First-principles data

Task: estimate the GW (G₀W₀@PBE) result for Mg3PAs in Pmm2, No. 25 ((001)-plane biaxial strain: +2%).
Answer: calculated Eg (direct) 1.921 eV